Calculated properties

YNi2B2C (I4/mmm)
functional: PBEsol+DMFT
maximum long-time d-shell magnetic moment in the paramagnetic phase: 0.050 μB
largest unscreened (instantaneous) d-shell local moment: 1.044 μB
quasiparticle mass renormalisation: 1.171

ordered In0.5Ga1.5Se2Te (Cm)
functional: HSE06
average volume per atom: 29.3 Å3/atom